Computed values

an m-ZrO2 (010) slab in vacuum (P21/c, 6 cation layers) (after replacement of 1 O with 1 NH per 27 Å² on each of the two surfaces) was studied in PBEsol on r2SCAN+rVV10 geometries (remark: not checked against measurements), where its surface energy per unit area (mean of both faces, relative to the crystal and free NH3 and H2O at 0 K) equals 2.0 J/m2, its formation energy relative to bulk monoclinic P21/c and gas-phase NH3 and H2O at 0 K equals 559.6 meV per cation and its ΔE_rxn of the bare slab with NH3, evolving H2O, per O exchanged for NH (negative if exothermic) equals 1.131 eV.
Within HSE06 on r2SCAN+rVV10 geometries, a free-standing (010) film of 6 cation layers cut from monoclinic (P21/c) HfO2 (in-plane lattice relaxed, with areas as cut, bare) (remark: not checked against measurements) is found to have a surface energy per unit area (mean of both faces) of 1.4 J/m2, an excess energy over the monoclinic bulk crystal (space group P21/c) of 378.9 meV per cation and a magnitude of the vacuum-level offset between the two faces of 0.00 eV.
Within LDA on r2SCAN+rVV10 geometries, an m-Hf0.5Zr0.5O2 (-101) slab in vacuum (P21/c, 8 cation layers) (hafnium and zirconium occupying alternate planes, 1 H2O added to each face of the 35 Å² cell) (remark: the same calculation in r2SCAN+rVV10 missed its lab check) is found to have a surface energy per unit area (mean of both faces, relative to the crystal and free H2O at 0 K) of 0.8 J/m2 and an integral adsorption energy per H2O, starting from the uncovered film (negative for exothermic uptake) of -1.780 eV.